First-principles data

Task: estimate the r²SCAN result for a Tl3Fe gate on a-Al2O3 (remark: a learned potential made the glass).
Answer: workfunction of the detached gate metal 3.432 eV and work of adhesion Wad for rigid separation 0.347 J/m²

Q: What does r²SCAN give for Au3Ru on amorphous HfO2 (remark: a learned potential made the glass)?
A: The workfunction of the detached gate metal is 5.020 eV and the work of adhesion Wad for rigid separation is 0.552 J/m².

Q: What does r²SCAN give for crystalline WZrC2 on amorphous HfO2 with 4.5 O/nm² between them (remark: a learned potential made the glass)?
A: The workfunction of the detached gate metal is 4.892 eV.

Task: estimate the r²SCAN result for a crystalline MoW gate on a-HfO2, with 4.5 interfacial O atoms per nm² (remark: a learned potential made the glass).
Answer: workfunction of the detached gate metal 5.170 eV and work of adhesion Wad for rigid separation 2.595 J/m²

Q: What does r²SCAN give for a crystalline TaTi gate on a-HfSiO4, with 2 interfacial O atoms per nm² (remark: a learned potential made the glass)?
A: The workfunction of the detached gate metal is 4.304 eV and the work of adhesion Wad for rigid separation is 2.050 J/m².

Q: What does r²SCAN give for largely disordered Tl3Mo on amorphous Al2O3 with 4.5 O/nm² between them (remark: a learned potential made the glass)?
A: The workfunction of the detached gate metal is 3.946 eV.

Task: estimate the r²SCAN result for a largely disordered Sr gate on a-ZrO2, with 7 interfacial O atoms per nm² (remark: a learned potential made the glass).
Answer: workfunction of the detached gate metal 2.919 eV

Q: What does r²SCAN give for a largely disordered PtY gate on a-Al2O3, with 2 interfacial O atoms per nm² (remark: a learned potential made the glass)?
A: The workfunction of the detached gate metal is 3.310 eV and the work of adhesion Wad for rigid separation is 3.752 J/m².

Task: estimate the r²SCAN result for largely disordered SrTa on amorphous HfO2 with 2 O/nm² between them (remark: a learned potential made the glass).
Answer: workfunction of the detached gate metal 2.779 eV and work of adhesion Wad for rigid separation 3.028 J/m²

Task: estimate the r²SCAN result for a crystalline IrW gate on a-HfSiO4 (remark: a learned potential made the glass).
Answer: workfunction of the detached gate metal 5.002 eV and work of adhesion Wad for rigid separation 1.614 J/m²

Task: estimate the r²SCAN result for a largely disordered NiSr gate on a-ZrO2, with 7 interfacial O atoms per nm² (remark: a learned potential made the glass).
Answer: workfunction of the detached gate metal 2.749 eV

Q: What does r²SCAN give for a largely disordered CaRu gate on a-ZrO2, with 4.5 interfacial O atoms per nm² (remark: a learned potential made the glass)?
A: The workfunction of the detached gate metal is 3.108 eV.

Q: What does r²SCAN give for a VZr gate on a-HfO2 (remark: a learned potential made the glass)?
A: The workfunction of the detached gate metal is 3.539 eV and the work of adhesion Wad for rigid separation is 3.737 J/m².

Q: What does r²SCAN give for a crystalline TiC gate on a-HfO2, with 4.5 interfacial O atoms per nm² (remark: a learned potential made the glass)?
A: The workfunction of the detached gate metal is 4.971 eV.

Q: What does r²SCAN give for a largely disordered Y3Ru gate on a-ZrO2, with 2 interfacial O atoms per nm² (remark: a learned potential made the glass)?
A: The workfunction of the detached gate metal is 3.069 eV and the work of adhesion Wad for rigid separation is 4.583 J/m².

Task: estimate the r²SCAN result for a Ru3Zn gate on a-Al2O3 (remark: a learned potential made the glass).
Answer: workfunction of the detached gate metal 4.305 eV and work of adhesion Wad for rigid separation 1.251 J/m²

Task: estimate the r²SCAN result for crystalline Mo3ZrN4 on amorphous Al2O3 with 7 O/nm² between them (remark: a learned potential made the glass).
Answer: workfunction of the detached gate metal 5.540 eV

Task: estimate the r²SCAN result for Pd3Zr on amorphous ZrO2 (remark: a learned potential made the glass).
Answer: workfunction of the detached gate metal 4.050 eV and work of adhesion Wad for rigid separation 2.080 J/m²

Task: estimate the r²SCAN result for a largely disordered TaZn gate on a-HfO2 (remark: a learned potential made the glass).
Answer: workfunction of the detached gate metal 3.994 eV and work of adhesion Wad for rigid separation 2.801 J/m²

Task: estimate the r²SCAN result for a largely disordered AlBe gate on a-HfO2 (remark: a learned potential made the glass).
Answer: workfunction of the detached gate metal 4.180 eV and work of adhesion Wad for rigid separation 2.473 J/m²

Q: What does r²SCAN give for crystalline Hf3MoC4 on amorphous ZrO2 with 7 O/nm² between them (remark: a learned potential made the glass)?
A: The workfunction of the detached gate metal is 5.277 eV.

Q: What does r²SCAN give for a crystalline Pt3Cd gate on a-HfSiO4, with 7 interfacial O atoms per nm² (remark: a learned potential made the glass)?
A: The workfunction of the detached gate metal is 5.105 eV and the work of adhesion Wad for rigid separation is 1.202 J/m².

Task: estimate the r²SCAN result for largely disordered PdTi on amorphous ZrO2 with 7 O/nm² between them (remark: a learned potential made the glass).
Answer: workfunction of the detached gate metal 4.584 eV

Q: What does r²SCAN give for Ta on amorphous HfSiO4 (remark: a learned potential made the glass)?
A: The workfunction of the detached gate metal is 3.674 eV and the work of adhesion Wad for rigid separation is 2.669 J/m².

Task: estimate the r²SCAN result for a crystalline V3HfN4 gate on a-HfO2, with 7 interfacial O atoms per nm² (remark: a learned potential made the glass).
Answer: workfunction of the detached gate metal 6.137 eV

Q: What does r²SCAN give for a Pt3Si gate on a-HfO2 (remark: a learned potential made the glass)?
A: The workfunction of the detached gate metal is 5.166 eV and the work of adhesion Wad for rigid separation is 1.390 J/m².

Task: estimate the r²SCAN result for a crystalline TaAlN2 gate on a-HfSiO4, with 7 interfacial O atoms per nm² (remark: a learned potential made the glass).
Answer: workfunction of the detached gate metal 4.957 eV

Q: What does r²SCAN give for largely disordered Tc3Zr on amorphous Al2O3 with 7 O/nm² between them (remark: a learned potential made the glass)?
A: The workfunction of the detached gate metal is 4.568 eV.

Q: What does r²SCAN give for a Ta3Mn gate on a-Al2O3 (remark: a learned potential made the glass)?
A: The workfunction of the detached gate metal is 3.890 eV and the work of adhesion Wad for rigid separation is 2.812 J/m².

Q: What does r²SCAN give for a largely disordered PbTi gate on a-Al2O3, with 4.5 interfacial O atoms per nm² (remark: a learned potential made the glass)?
A: The workfunction of the detached gate metal is 4.075 eV.

Task: estimate the r²SCAN result for a Zr3Lu gate on a-Al2O3 (remark: a learned potential made the glass).
Answer: workfunction of the detached gate metal 3.141 eV and work of adhesion Wad for rigid separation 4.017 J/m²

Task: estimate the r²SCAN result for a PbSi3 gate on a-Al2O3 (remark: a learned potential made the glass).
Answer: workfunction of the detached gate metal 3.958 eV and work of adhesion Wad for rigid separation 0.731 J/m²